Calculated properties

a free-standing (010) film of 5 cation layers cut from non-polar orthorhombic (Pbcn) ZrO2 (indexed on a 5.0 × 5.6 × 5.2 Å cell, bare) was studied in r²SCAN+rVV10 (remark: not checked against measurements; the Pbcn crystal isn't quite a minimum; it may have no barrier to the lower form; only metastable), where its ⟨M–O⟩ bond length of 2-coordinated O at the lower-vacuum-level termination equals 2.01 Å, its mean Bader partial charge of O with cation coordination number 2 at the lower-vacuum-level termination equals -1.27 e, its ⟨M–O⟩ bond length of 3-coordinated O at the lower-vacuum-level termination equals 2.05 Å and its mean Bader partial charge of O with cation coordination number 3 at the lower-vacuum-level termination equals -1.29 e. Within r²SCAN+rVV10, polar o-HfO2 (110) (bulk Pmn2_1, free-standing slab, 2 cation layers) (indexed on a 3.4 × 5.1 × 3.8 Å cell, bare) (remark: not checked against measurements) is found to have a mean surface M–(μ_2-O) bond distance of 2.03 Å, an average net atomic charge (Bader) of surface oxygen with 2 cation neighbors of -1.29 e, a mean surface M–(μ_3-O) bond distance of 2.14 Å, an average net atomic charge (Bader) of surface oxygen with 3 cation neighbors of -1.33 e, a mean surface M–(μ_4-O) bond distance of 2.18 Å and an average net atomic charge (Bader) of surface oxygen with 4 cation neighbors of -1.32 e. Within r²SCAN+rVV10, a nonpolar o-phase (Pbcn) Hf0.5Zr0.5O2 (110) film with 3 layers of metal ions and vacuum on both sides (indexed on a 5.0 × 5.7 × 5.2 Å cell, Hf and Zr in alternate planes, bare) (remark: not checked against measurements) is found to have a mean surface M–(μ_2-O) bond distance of 1.99 Å, an average net atomic charge (Bader) of surface oxygen with 2 cation neighbors of -1.25 e, a mean surface M–(μ_3-O) bond distance of 2.09 Å and an average net atomic charge (Bader) of surface oxygen with 3 cation neighbors of -1.34 e.